DFT results

Q: What does rev-vdW-DF2 on r2SCAN+rVV10 geometries give for a hydrogenated amorphous Si network (H12Si108) in which 10% of the atoms are H (over 5 realizations of a 120-atom cell) (remark: a learned potential made the glass)?
A: The computed median Γ-point band gap including tail states is 1.01 eV.